According to HSE06 (partly with r2SCAN force constants) + T-matrix and Boltzmann transport, interstitial H in 4H-SiC (space group P63mc) (4H polytype, charge +1, no free-carrier scattering, 1e20 defects/cm³, averaged over directions) (remark: the same calculation in r2SCAN missed its lab check on dopants that give free carriers; the defect's scattering is probably a little low; rough, as an atom is too loosely held to be harmonic) has a lattice thermal conductivity at 300 K (free paths limited by boundaries to 20 nm) of 28.6 W/(m K), a lattice thermal conductivity at 300 K (free paths limited by boundaries to 100 nm) of 70.0 W/(m K) and a lattice thermal conductivity at 300 K (free paths limited by boundaries to 1000 nm) of 130 W/(m K).